DFT results

Ge2IrU (space group Immm, #71); DFT (r2SCAN); ρ_calc: 12.40 g/cm^3; E_hull (compound itself excluded from the hull): -63 meV atom⁻¹; cohesion energy: 5.73 eV atom⁻¹; density of states at the Fermi level: 0.60 per eV per atom
InO3Sm (space group Pnma, #62); hybrid DFT (HSE06); volume: 13 Å^3/atom
antifluorite AsRh2 (110) surface, sites: 2; RPA, on RPBE's structures; CO adsorption energy E_ads calculated within the random-phase approximation (RPA): -1.34 eV
AsS2 (space group C2/m), (11-5) surface; r2SCAN+rVV10 (remark: perhaps lowered by a distortion); surface energy per unit area: 0.3 J/m2